Simulation summary

formula; system; functional; remark; segregation energy relative to the film midplane, with E_seg < 0 meaning segregation is favourable [eV per Zn]
T-phase (P42/nmc) Hf0.5Zr0.5O2 (101) film with 6 layers of metal ions and vacuum on both sides; indexed on a 3.6 × 3.6 × 5.2 Å cell, Hf and Zr in alternate planes, bare, 1 Zn for Hf and 1 O vacancy per 45 Å² cell, dopants in the outermost cation layer; r2SCAN on r2SCAN+rVV10 geometries; "the same calculation in r2SCAN+rVV10 missed its lab check; the doped film is only metastable; the doped film is only metastable with the dopants in the middle; includes a rearrangement of a face with the dopants in the middle"; -0.993